DFT results

## cubic AlMo$_3$(111) surface (Pm$\bar{3}$n), outer planes as cut: Al/Mo3/Al/Mo3 at depths of 0.0/0.7/1.4/2.1 Å
RPBE//rev-vdW-DF2 results
remark: not checked against measurements
work function φ: 4.08 eV

## Si$_{0.5}$Ge$_{0.5}$(100)-(2×1), with one F on each dimer atom, etch step (*Ge)2SiF2 + HF(g) → (*Ge)SiF3 + *GeH (HF breaking the Si-Ge back bond; once the site has reacted with 1 F2), site with one Si atom initially bonded to two F (1.58, 1.59 Å) and two Ge (2.37, 2.37 Å), 1.22 nm² surface cell
r²SCAN+rVV10 results
remark: one random arrangement of the alloy
ZPE(TS) − ZPE(adsorbed state): -0.12 eV
zero-point vibrational energy correction to the TS energy, with separated reactants as the zero of energy: -0.05 eV
ZPE correction to E$_{ads}$ before reaction: 0.08 eV
zero-point energy correction to the reaction energy, from separated reactants to product: 0.03 eV

## thermal ALD of TiAl on Al-terminated γ-TiAl(110) from Ti(CH3)Cl3, then AlH3(N(CH3)3), doses: 10 Pa for 2 s then 100 Pa for 10 s, with 5 s purges
a mean-field microkinetic model on r²SCAN+rVV10//rev-vdW-DF2 (worse than guessing on published processes) results
remark: this model missed its lab check; growth from the precursor alone may be false; the model has no sink for the precursor's carbon, so any that stays limits growth; some by-products' volatility is assumed; saturation is unsure, as dense layers rebuild the surface; the slab's lower magnetic state isn't used; growth, off the film's composition, with solid TiH2 favoured; the co-reactant alone keeps depositing its own metal; the precursor alone deposits more if its residues can form a compound; the outcome rests on a by-product's vapour pressure, which is very unsure
net Al GPC at 200 °C: 2.2 atoms/nm²
net Ti GPC at 200 °C: 0.73 atoms/nm²

## shorted MIM capacitor with a wurtzite Al$_{0.67}$Sc$_{0.33}$N(0001) dielectric and Al(111) electrodes, 8 cation planes thick, ordered alloy with zigzag chains of the rarer cation, fcc Al strained to fit the film, abrupt single-domain model, with 1 N added for each outermost cation at its top interface, polarized toward the top interface
PBEsol on r²SCAN+rVV10 geometries results
remark: not checked against measurements; an electrode reconstructed; an electrode reconstructed in the reference capacitor; includes any change in the interface's reconstruction
uncorrected N incorporation energy at the stoichiometric interface, referenced to N$_2$ at 0 K: -2.14 eV per N added

## a-InGaZnO$_4$ obtained at a quenching rate of 3 K ps⁻¹, 11 O atoms (those within 4 Å of the defect) at interstitial H (charge -1; as H on metal; nearest metals Ga at 1.6 Å, Zn at 2.0 Å, Ga at 2.7 Å, Ga at 2.8 Å and Zn at 3.0 Å)
r2SCAN meta-GGA results
remark: not checked against measurements; a learned potential made the glass; usually not the lowest form at this charge; without the cell's charged background, about 0.2 eV higher per unit of positive charge
average O 1s XPS binding-energy shift (initial-state approximation, referenced to the same atoms without the defect): -0.15 eV

## MoOF$_4$ adsorbed on the Mo(110) surface
rev-vdW-DF2 results
remark: this method missed its lab check
adsorbate binding energy (negative = attractive): -3.61 eV
formation energy w.r.t. Mo(s) + HF(g) + H$_2$O(g) + H$_2$(g): -4.86 eV

## elementary step CH$_3$N(C)CH$_2$CH(CH$_3$)O* + * → CH$_3$N(C)CH$_2$CH(CH$_2$)O* + H* on Ni(111)
rev-vdW-DF2 results
C-H bond length in the transition state (breaking bond): 1.60 Å
magnitude of the imaginary vibrational wavenumber at the saddle point, slab kept rigid: 758 1/cm
Bader charge on the adsorbate in the transition state (net): -0.89 e
ΔZPE‡ (forward): -0.18 eV

## trigonal lithium metaniobate, Nb-site As (As$_\text{Nb}$), chemical potentials referenced to the elemental phases
r²SCAN with HSE06 band edges results
remark: not checked against measurements
midgap formation energy: 6.34 eV
ground-state defect charge for E$_F$ − E$_V$ = E$_g$/2: 0.00 e

## initially bare InP(110), after adsorbing 16.3 Cl per nm², 1.47 nm² cell
r²SCAN+rVV10 results
remark: a rebuilt layer, which a real surface needn't reach; this method missed its lab check on level shifts
vacuum-level shift ΔE$_{vac}$ from the unmodified surface, with the slab-interior potential as reference: 1.47 eV

## amorphous In-Ga-Zn oxide (In:Ga:Zn = 4:2:3), O atom (bonded to 2 In and 1 Ga; 2.53 Å from the defect) at an O vacancy holding one H (charge -1; as H on metal; the missing O was bonded to 1 In, 1 Ga and 1 Zn; nearest metals Zn at 1.8 Å, In at 1.8 Å, In at 2.8 Å, In at 2.9 Å and Ga at 3.1 Å)
r2SCAN meta-GGA results
remark: not checked against measurements; a learned potential made the glass; metals trap two of the electrons, and in HSE06 such forms are almost never as stable as charge +1; without the cell's charged background, about 0.2 eV higher per unit of positive charge; with the core hole its sign may differ
initial-state ΔBE(O 1s) vs. the O mean in the defect-free film: -0.34 eV
initial-state contribution to the O 1s binding energy shift, referenced to the same atom with no defect present: -0.13 eV

## ZrO$_2$, tetragonal, S.G. P42/nmc, lattice-matched to the polar phase's (011) plane under +1% biaxial strain, in its own preferred orientation by energy
DFT (PBEsol) results
remark: not checked against measurements
computed energy band gap: 4.06 eV

## 4H-SiC (P63mc), vacancy of C next to a vacancy of Si, on the hexagonal site of C and the quasi-cubic site of Si, net spin 0 μB at charge -2 and 1 μB at charge -3
DD-r²SCAN results
remark: such values missed their lab check
E$_{abs}$ for electron photoemission to the conduction band from q = -3 (vertical): 0.84 eV
vertical emission energy for radiative hole capture at charge state -3: 2.66 eV

## gas-phase reaction ZnH(NH2) → ZnH + NH2
a collision-limit estimate on r²SCAN-D4//PBE0-D3(BJ) results
remark: not checked against measurements
log10(k∞,max/s⁻¹) at 200 °C: -20.3
log10(k∞,max/s⁻¹) at 300 °C: -13.8
log10(k∞,max/s⁻¹) at 400 °C: -9.2

## non-crystalline In–Ga–Zn oxide with [In]:[Ga]:[Zn] = 1:1:2, O atom (bonded to 1 Ga and 2 Zn; 3.70 Å from the defect) at an O vacancy (charge 0; the missing O was bonded to 2 Ga and 1 Zn; nearest metals Ga at 1.5 Å, Ga at 1.8 Å, Ga at 3.2 Å, Zn at 3.3 Å and Zn at 3.4 Å)
r2SCAN meta-GGA results
remark: not checked against measurements; a learned potential made the glass; includes a lasting rearrangement of the glass; with the core hole its sign may differ
initial-state ΔBE(O 1s) vs. the O mean in the defect-free film: -0.62 eV
initial-state contribution to the O 1s binding energy shift, referenced to the same atom with no defect present: -0.04 eV

## Ru(0001) (clean surface), N atom (bonded to 2 H and C, and to Ru of the surface) of intact adsorbed tBuNH2, surface coverage 0.99 nm⁻²
RPBE ΔSCF on r²SCAN+rVV10 geometries results
remark: its lab check passed, but had no case like this
binding energy E$_b$ of the nitrogen 1s level with respect to the Fermi energy after calibration to one experimental line: 399.55 eV

## hydroxylated monoclinic HfO2(-111), with 2.3 terminal OH and 2.3 bridging OH per nm², reaction O-H* + AlMe2Cl → O-AlMeCl* + CH4 (first ligand exchange), 1.31 nm² cell
transition-state theory on HSE06-D3(BJ)//r²SCAN+rVV10 results
remark: r2SCAN+rVV10 missed its lab check on barriers
log10(k/s⁻¹) from the adsorbed state at 100 °C: 5.4
log10(k/s⁻¹) from the adsorbed state at 200 °C: 7.0
log10(k/s⁻¹) from the adsorbed state at 300 °C: 8.1
log10(k/s⁻¹) from the adsorbed state at 400 °C: 8.9

## bond-breaking step that turns adsorbed CH$_3$NH into adsorbed CH$_2$NH plus hydrogen adatom on Al/Ni-terminated NiAl(110)
rev-vdW-DF2 results
C-H bond length in the transition state (breaking bond): 1.58 Å
magnitude of the imaginary vibrational wavenumber at the saddle point, slab kept rigid: 982 1/cm
Bader charge on the adsorbate in the transition state (net): -1.09 e
ΔZPE‡ (forward): -0.17 eV

## otherwise hydrogen-terminated Si(110) surface, band of the bend of GeH bonded to Ge and two Si (2 modes per cell) at the reacting site before the step Cl* + H* → HCl(g) (at two bonded surface atoms (Ge-Cl and Ge-H)), 1.3 nm² supercell
rev-vdW-DF2 results
intensity-weighted harmonic frequency ΣI_iω_i/ΣI_i: 549 1/cm

## scission of surface-bound CH$_3$N(C)CH$_2$CH$_2$N(C)CH$_2$ into surface-bound CH$_3$N(C)CH$_2$CH$_2$NC and CH$_2$ on the Al/Co termination of CoAl(110)
RPBE//rev-vdW-DF2 results
remark: not checked against measurements
ΔE of reaction with adsorbates at infinite separation: -0.67 eV

## a-Si$_3$N$_4$ with 4.3 F/nm² and 4.3 NH/nm², reaction N-H* + RuO4 → N-RuO3(OH)*, 1.16 nm² slab cell, gas phase at 10 Pa
transition-state theory on HSE06-D3(BJ)//r²SCAN+rVV10 results
remark: r2SCAN+rVV10 missed its lab check on sticking probabilities; a lower path may exist; a structure isn't fully relaxed; its edge-sharing tetrahedra may be unusually reactive; one patch of a glass that a learned potential made; the product can fall back, so it assumes a further step that takes 1 s; the slab has a lower form; with estimated vibrations
log10 of the net turnover frequency in s⁻¹ at 150 °C, neglecting competing reactions: -22.8
log10 of the net turnover frequency in s⁻¹ at 250 °C, neglecting competing reactions: -21.0
log10 of the net turnover frequency in s⁻¹ at 350 °C, neglecting competing reactions: -19.7
log10 of the net turnover frequency in s⁻¹ at 450 °C, neglecting competing reactions: -18.8

## dissociation of MnH(CO)4 into Mn(CO)4 and H in the gas phase
PBE0-D3(BJ)//ωB97X-D3(BJ) results
remark: not checked against measurements; a ground state's spin is unsure
BDE(0 K): 2.57 eV

## amorphous In-Ga-Zn oxide (In:Ga:Zn = 4:1:1), O atom (neighbours Zn at 1.93 Å (which has 4 O), Zn at 1.94 Å (4 O), In at 2.08 Å (5 O), In at 2.37 Å (6 O)), defect-free, quenched sample 1, 1 eV broadening, energy scale calibrated to ZnO's measured peak
r²SCAN with half a core hole results
remark: not checked against measurements; a learned potential made the glass
X-ray absorption cross-section σ at O K-edge peak 1 of 2: 1.04 Mb
σ$_{abs}$ at O K-edge peak 2 of 2: 1.21 Mb

## gas-phase dissociative electron attachment e⁻ + TeH(SMe) → Te(SMe) + H⁻
CCSD(T)//ωB97X-D3(BJ) results
remark: not checked against measurements
thermodynamic threshold (T = 0 K): 1.83 eV

## an isolated pair of neutral N and Cl atoms, lowest electronic state found, relative to the separate atoms
scalar-relativistic Hartree-Fock results
remark: not checked against measurements
interaction energy ΔE$_{int}$ at 1.4 Å: 0.396 eV